Computed values

compound & symmetry & system & method & result \\
\hline
trigonal CsCdBiCl6 & P312, no. 149 & - & PET-OMAD-S (machine-learned potential) & second-order elastic constant C44 5.46 GPa; Poisson's ratio νH in the Hill approximation 0.341; longitudinal wave velocity of the polycrystalline aggregate 2.344 km/s; isotropic aggregate VS 1.150 km/s; ΘD (elastic) 117.4 K \\
Gd2Si2O7 & C2/m & +1.5% biaxial strain in the (100) plane & r²SCAN+SOC & magnetic moment 1.27 Bohr magnetons per atom \\
monoclinic NaCdI3 & C2/m, no. 12 & on the lattice of AgCdI3 & r²SCAN+D3(BJ) & lowest optical-branch frequency at the BZ center (negative for an imaginary mode) -30.51 1/cm \\
ScOF & F-43m & - & HSE06+BSE & Eb (lowest direct exciton) 1.116 eV; first bright exciton energy EX 6.008 eV; BSE refractive index at 589 nm 2.105 \\
orthorhombic SrAgZn2In & Imm2, no. 44 & - & r2SCAN & E_form -0.27 eV atom⁻¹ \\
tetragonal MoNiAu2 & P4mm, no. 99 & - & PET-OMat-S (machine-learned potential) & volume per atom 15.5 Å³/atom \\
orthorhombic Hf2ZrTa3Ti6 & Cmmm, no. 65 & - & r2SCAN & crystallographic density Dx 9.402 g/cm3; average nearest-neighbour interatomic distance 2.816 angstrom; unit-cell parameter a 4.871 angstrom; cell length b 14.60 angstrom; unit-cell edge length c 6.347 angstrom; ⟨d⟩ from the Ti site to its 14 NNs 3.101 angstrom \\
rhombohedral InGaPAs & R3m, no. 160 & -3% biaxial strain in the (0001) plane & r2SCAN & volume per atom 23.2 Å³/atom \\